Simulation summary

Q: What does r²SCAN give for RhAuSe2 [P63/mmc]?
A: The average electron effective mass is 0.29 m_e.

Q: What does r²SCAN give for Pb2Si6C7Ge [R3m]?
A: The cell volume per atom is 13.3 A^3/atom.

Task: estimate the MN15-L result for C16H16N2S4 [P-1] (at 2 GPa).
Answer: theoretical direct gap E_g,dir 2.213 eV

Q: What does r²SCAN give for RuIrSr [Imma]?
A: The cell volume per atom is 19.0 A^3/atom.

Task: estimate the r2SCAN+D4+SOC result for ordered MgSe0.125Te0.875 [Pmm2].
Answer: cell volume per atom 32.4 A^3/atom

Task: estimate the GGA-PBEsol result for Ru3Al3Ti2 [R-3m].
Answer: stiffness matrix element C33 312.2 GPa, stiffness matrix element C44 69.04 GPa, Poisson's ratio ν_H in the Hill approximation 0.315, speed of sound (longitudinal, polycrystalline) 6.218 km s⁻¹, polycrystalline transverse sound velocity 3.232 km s⁻¹ and Θ_D (elastic) 441.6 K

Q: What does PET-OMat-S (machine-learned potential) give for CuAl3In2Se8 [P-4]?
A: The softest optical mode frequency at q = 0 (negative if unstable) is 49.43 cm⁻¹.

Q: What does rVV10 give for VPt3Se5Te3 [P3m1]?
A: The ΔH_f is -0.35 eV per atom.